Computed values

Formula  Space group  System  Theory  Remark  Result  measured
antiperovskite Mn3ZnN  -  -  mBEEF  -  density of states within about 0.4 eV of the Fermi level 0.381 states/eV per atom; spin polarisation near the Fermi level -57.59 %; largest spin moment on one atom 3.477 μB  ordered moment = 1 μB (cubic, for Mn, 4.2 K, Mn II site)
Cs2KRbPt2C4  Cm  -  r2SCAN meta-GGA  doubtful: differences from other cells or methods may come from unequal k-meshes, smearings or other settings  highest zone-centre vibration of the computed cell 1841 cm⁻¹  -
NaSe3  Imm2  -  AM05  -  density of states within about 0.2 eV of the Fermi level 0.322 states/eV per atom; mean Fermi velocity 4.541 10⁵ m/s  -
zinc-blende CdTe  -  [001], [110] shear strain component = +2.25%  SCAN  -  calculated band gap 0.9 eV  unstrained CdTe (F-43m): band gap = 1.44 eV (298 K)
K2YBiSe2S2  P2/m  -  PET-OMat-S (machine-learned potential)  -  energy of mixing from K2YBiS4 and K2YBiSe4 in the P2/m structure 4.928 meV/atom  -
Ti4Fe  I4/m  +1.6% biaxial strain in the (001) plane, other dimensions held  r2SCAN meta-GGA  without LO-TO splitting  highest zone-center phonon 270 cm-1  -
MnIrCoGe  F-43m  at a pressure of 9 GPa  DFT-LDA  -  density of states within about 0.2 eV of the Fermi level 0.523 states/eV per atom; mean Fermi velocity 3.339 10⁵ m/s; spin polarisation near the Fermi level -2.72 %; largest spin moment on one atom 3.157 μB  -
ZrSe2  R-3m  -0.75% isotropic strain within the (0001) plane  optB88-vdW  -  volume 26 Å³/atom  -
CrB-type YSi  -  -1.6% uniaxial strain parallel to [100]  DFT-LDA  -  volume 20 Å³/atom  -
SnGe2O6  Ima2  -  r2SCAN meta-GGA  without LO-TO splitting  highest zone-center phonon 958 cm-1  -
HfZrAg  P4/nmm  -  mBEEF  -  volume 20 Å³/atom  -
A15 Nb3Ge  -  under uniaxial strain of +3% in the [001] direction, other dimensions fixed  HISS+SOC  -  calculated band gap 0.0 eV  unstrained Nb3Ge (A15, Pm-3n): band gap = 0 eV (a metal, no gap)
In4Al2AsPSb4  C2  -  LAK  -  electron effective mass 0.08 m_e  -
Cs3AuCl2  I4/mmm  -  DFT (PBEsol)  -  elastic constant C13 4.00 GPa; elastic constant C33 30.81 GPa; elastic constant C44 3.32 GPa; Poisson's ratio (Hill average) 0.301; longitudinal speed of sound in a polycrystal 2.180 km/s; transverse speed of sound in a polycrystal 1.163 km/s  -
SrMoF6  P312  +0.8% isotropic strain within the (11-20) plane  r2SCAN meta-GGA  -  largest spin moment on one atom 1.279 μB; energy relative to the unstrained cell 0.148 meV/atom; mean in-plane stress, positive in tension 0.217 GPa  -
Cd3ZnS3Te  P3m1  -  DFT (PBEsol)  -  calculated band gap 0.0 eV  -
NiAu8  I4/mmm  -  AM05  -  density of states within about 0.2 eV of the Fermi level 0.381 states/eV per atom  -
TaWGe  P4/nmm  -  DFT (PBEsol)  -  resistivity times mean free path, ρλ (along c) 22.22 10⁻¹⁶ Ω m²  -
Pd2AgCu3  P4/mmm  -  PET-OMAD-S (machine-learned potential)  -  formation energy -0.1 eV/atom  -
Ba2ZrTiN4  I-4  -  PET-OMAD-S (machine-learned potential)  -  formation energy -1.3 eV/atom  -
MgIn2SnAs4  I-42m  at 0.5 GPa  HSE06 hybrid DFT  -  change in volume -0.877 %  -
CdIn2TeSSe2  P1  -  r2SCAN meta-GGA  -  mean distance from Te to its 3 nearest neighbours 2.803 Å  -
ZnAlAsSe  R3m  -1% isotropic strain within the (0001) plane  mBJ  -  calculated smallest direct gap 2.693 eV  -
CaCe2ZrO6  R-3  -  vdW-DF-cx+U+SOC  -  largest spin moment on one atom 0.935 μB; largest orbital moment on one atom, in size 0.260 μB  -
Na2AgAuF4  Pm  -  SOGGA  -  volume 14 Å³/atom  -
BaLaZnIn3  P3m1  -  HSE06 hybrid DFT  -  bulk modulus 36 GPa  -
Mn5Pd  P4/mmm  -  DFT (PBEsol)  doubtful  formation energy 0.0 eV/atom  -
Zr2SSeTe2  P3m1  +1% uniaxial strain parallel to [11-20]  HSE06+D3(BJ)  -  density of states within about 0.2 eV of the Fermi level 0.101 states/eV per atom; energy relative to the unstrained cell 0.649 meV/atom; uniaxial stress, positive in tension 0.839 GPa  -
ordered Hf0.25Zr0.75C  Cmmm  -  DFT (PBEsol)  -  electron-phonon coupling constant λ 0.175; electrons' mean free path at 300 K 21.63 nm  -
Ga2SbSe4  I4/m  -  PET-MAD-S 1.6 (machine-learned potential)  -  volume 27 Å³/atom  -
TaPd2Ni  P4/mmm  -3.6% isotropic strain within the (001) plane  HSE03  -  magnetic moment 0.3 μB/atom  -
RuPt2CuAl2  P-4m2  -  mBEEF  -  formation energy -0.4 eV/atom  -